DFT results

r2SCAN+D3(BJ) gives trigonal SnTiS₂Te₂ in P3m1 (keeping the ZrSnS₂Te₂ lattice) a mean nearest-neighbour (NN) spacing of 2.659 Å and an average distance from the Ti site to its 3 nearest neighbors of 2.461 Å. DFT (r2SCAN) gives rhombohedral CaLi₂Na₂P₂ in R-3m (keeping the Na₂Li₂SrP₂ lattice) a mean nearest-neighbour (NN) spacing of 2.770 Å and an average distance from the Ca site to its 14 nearest neighbors of 3.186 Å. DFT (r2SCAN) gives orthorhombic CuV in Cmmm (keeping the VIr lattice) a mean nearest-neighbour (NN) spacing of 2.449 Å and an average distance from the Cu site to its 13 nearest neighbors of 2.729 Å. DFT (r2SCAN) predicts that monoclinic Mg₄STe₃ in Cm (biaxially strained by +2% in the (001) plane, cell otherwise fixed) has a mean nearest-neighbour (NN) spacing of 2.661 Å, a minimum distance from S to its nearest neighbors of 2.503 Å and a longest S–neighbour distance in the first coordination sphere of 2.606 Å. DFT-PBEsol gives monoclinic Au₂Y₂S₃O in Pm (remark: doubtful) a mean nearest-neighbour (NN) spacing of 2.221 Å, a mean O NN distance of 2.082 Å and a mean S NN distance of 2.276 Å. hybrid DFT (HSE06) predicts that rhombohedral BaRaSe₂ in R-3m (keeping the RaSrSe₂ lattice) has a mean nearest-neighbour (NN) spacing of 3.259 Å and an average distance from the Ba site to its 6 nearest neighbors of 3.242 Å. DFT (r2SCAN) gives orthorhombic Co₂NbZr₂ in Immm (biaxially strained by +3.6% in the (001) plane, cell otherwise fixed) a mean nearest-neighbour (NN) spacing of 2.626 Å, a minimum distance from Co to its nearest neighbors of 2.455 Å and a longest Co–neighbour distance in the first coordination sphere of 2.609 Å. DFT (r2SCAN) predicts that YPtAuAg in I-4m2 (+1% uniaxial strain along [001], other dimensions held) has a mean nearest-neighbour (NN) spacing of 2.986 Å, a minimum distance from Ag to its nearest neighbors of 2.986 Å and a longest Ag–neighbour distance in the first coordination sphere of 2.996 Å. DFT (r2SCAN) predicts that orthorhombic CdMg₃O₄ in Pmmm (+1.5% [100] uniaxial strain, lateral dimensions fixed) has a mean nearest-neighbour (NN) spacing of 2.135 Å, a minimum distance from Mg to its nearest neighbors of 2.083 Å and a longest Mg–neighbour distance in the first coordination sphere of 2.241 Å. HSE06+D3 predicts that HgO in P3221 (+2.4% uniaxial strain along [0001], other dimensions held) (remark: doubtful: two programs disagree under rVV10) has a mean nearest-neighbour (NN) spacing of 2.028 Å, a minimum distance from O to its nearest neighbors of 2.028 Å and a longest O–neighbour distance in the first coordination sphere of 2.028 Å. DFT-PBEsol gives tetragonal V₂TaC₃ in P4/nmm (keeping the TaNb₂C₃ lattice) a mean nearest-neighbour (NN) spacing of 2.107 Å and an average distance from the V site to its 6 nearest neighbors of 2.198 Å. r2SCAN+D3(BJ) predicts that rhombohedral PtHf₂Se₆ in R-3 (keeping the Hf₂ZrSe₆ lattice) has a mean nearest-neighbour (NN) spacing of 2.587 Å and an average distance from the Pt site to its 6 nearest neighbors of 2.560 Å.